{"formula": "Ti3Ni5", "sg": "P4/mmm", "case": "(110) surface, 4.3 Å film", "xc": "DFT (PBEsol)", "WF [eV]": 4.3}